Computed values

- Zn4AlIn3N4O4 (space group P1): r2SCAN meta-GGA mean In–neighbor distance (4 nearest neighbors) 2.130 Å
- monoclinic Ti7CuAl6 (space group #10), Zr_Ti (site 2 of 4), 1 in 14: r2SCAN+SOC (remark: doubtful: it includes the strain energy of another functional's geometry) energy of substitution 0.13 eV
- rhombohedral InGa6P5As2 (space group #160), V_P^0 (site 5 of 5), 42-atom cell: r2SCAN meta-GGA (remark: doubtful) total magnetic moment per cell 1 Bohr magnetons, largest on-site spin moment 0.108 Bohr magnetons
- hexagonal Mg3In (space group #194), Pb_In, 1 in 12: HSE06 hybrid DFT (remark: doubtful) energy of substitution 0.06 eV
- orthorhombic strontium orthosilicate (Sr2SiO4) (space group #70), (001) surface plane, 6.4 Å film: HISS electron affinity (EA) 1.89 eV
- TiZnBi, (001) film, about 14 Å thick ({001} on the underlying tetragonal axes): HSE03+SOC E_vac − E_F 4.11 eV
- A15 Nb3Ge (space group Pm-3n), Li substituting for Ge, 25% Li: HSE06 hybrid DFT (remark: doubtful: the average over energy may be far from the value at the Fermi level itself, and can even change the other way) density of electronic states g(E) within roughly 0.4 eV on either side of the Fermi level 0.885 states/eV per atom
- tetragonal ScSnTe (space group #129): PET-MAD-S 1.6 (machine-learned potential) Voigt–Reuss–Hill shear modulus 38.53 GPa, Hill Young's modulus E_H 95.90 GPa, C11 117.2 GPa, C12 46.10 GPa, C13 32.99 GPa, C33 106.4 GPa